Simulation summary

AlIn3P2AsSb (P1) by SCAN → calculated band gap Eg 0.8 eV